Computed values

HSE06 run on Ni2ScZn (P4/mmm, No. 123), neutral nickel vacancy (V_Ni), 32-atom cell, from the pure elements (remark: doubtful: it includes the strain energy of another functional's geometry) finished: defect formation enthalpy ΔHf = 1.16 eV
LDA run on BiCuSeTe, neutral selenium-on-copper antisite (Se_Cu) in a sheet, 32-atom cell, from the pure elements (remark: doubtful: it includes the strain energy of another functional's geometry) finished: defect formation enthalpy ΔHf = 1.02 eV
r2SCAN run on BiIrO8Sc2 (Cmmm, No. 65), neutral oxygen vacancy (V_O) (next to 1 Bi, 1 Ir and 1 Sc), 24-atom cell, from the pure elements (remark: not the ground state; doubtful) finished: defect formation enthalpy ΔHf = 2.81 eV
WC run on Mg6Bi2N (Fm-3m), neutral Mg-on-Bi antisite, 36-atom cell, from the pure elements (remark: doubtful: it includes the strain energy of another functional's geometry) finished: defect formation enthalpy ΔHf = 0.91 eV
r2SCAN run on ordered PtS0.5Se0.5 (P-4m2, No. 115), neutral selenium vacancy (V_Se), 32-atom cell, from the pure elements finished: defect formation enthalpy ΔHf = 3.77 eV
PBEsol run on Al2GeSiO7 (Cc), neutral Ge-on-Si antisite, 44-atom cell, from the pure elements (remark: doubtful: the cell isn't fully relaxed) finished: defect formation enthalpy ΔHf = 3.50 eV
LDA run on Cd4S4Se3Zn3 (R3m, No. 160), neutral cadmium vacancy (V_Cd) (site 1 of 4), 42-atom cell, from the pure elements (remark: doubtful: it includes the strain energy of another functional's geometry) finished: defect formation enthalpy ΔHf = 3.95 eV
r2SCAN run on CrFe5Ni6 (C2/m, No. 12), neutral nickel-on-iron antisite (Ni_Fe) (next to 4 Fe and 8 Ni), 24-atom cell, from the pure elements finished: defect formation enthalpy ΔHf = -0.10 eV
PBEsol run on PdAu14In (Amm2), neutral Au vacancy (site 2 of 7), 32-atom cell, from the pure elements finished: defect formation enthalpy ΔHf = 0.71 eV
PET-OMat-S (machine-learned potential) run on AuCu4U (F-43m, No. 216), neutral copper-on-uranium antisite (Cu_U), 24-atom cell, from the pure elements (remark: not the ground state) finished: defect formation enthalpy ΔHf = 0.84 eV
MACE-MPA-0 (machine-learned potential) run on B2K2Se7 (P-1, No. 2), neutral selenium self-interstitial (Se_i), 44-atom cell, from the pure elements finished: defect formation enthalpy ΔHf = 0.87 eV
r2SCAN run on AgCu3Zn4 (P4/mmm, No. 123), neutral zinc vacancy (V_Zn), 32-atom cell, from the pure elements (remark: doubtful) finished: defect formation enthalpy ΔHf = 1.13 eV
HSE06 run on Mo3Ta13 (Amm2, No. 38), neutral tantalum vacancy (V_Ta) (site 5 of 7), 32-atom cell, Ta-rich (remark: doubtful: it includes the strain energy of another functional's geometry) finished: defect formation enthalpy ΔHf = 3.87 eV
PET-OMat-S (machine-learned potential) run on C5Ta3TiV (R3m, No. 160), neutral carbon vacancy (Vac_C) (site 4 of 5), 40-atom cell, from the pure elements finished: defect formation enthalpy ΔHf = 0.73 eV
PBEsol run on potassium iodate (R3, No. 146), neutral oxygen vacancy (V_O) (site 3 of 4), 40-atom cell, from the pure elements finished: defect formation enthalpy ΔHf = 1.75 eV
r2SCAN run on Cu3LiTe4Ti (P-43m, No. 215), neutral copper vacancy (V_Cu), 36-atom cell, from the pure elements (remark: doubtful) finished: defect formation enthalpy ΔHf = 0.77 eV